At the DFT (PBEsol) level, the (010) surface of Ta2O5 (tantalum pentoxide) (Cmmm, No. 65) (19.7 Å film) (remark: doubtful: it includes the strain energy of another functional's geometry) shows a surface energy of 0.80 J/m2. At the PBE+D3(BJ) level, CaPb3I8 (P-3m1) shows a lattice constant a of 9.085 Å, a lattice constant c of 6.935 Å, a density of 5.617 g/cm³, a mean distance to the nearest neighbour of 3.175 Å and a mean spacing of the layers of 6.935 Å. According to DFT (PBE), the (010) surface of TiVO4 (Cmmm, No. 65) (9.9 Å film) has a work function of 5.38 eV. At the PET-OMat-S (machine-learned potential) level, a neutral vacancy on the Mo sublattice (next to 4 Mo and 4 W) in WMo3 (P4/mmm, No. 123) (32-atom cell, W-rich) shows a defect formation energy of 3.14 eV.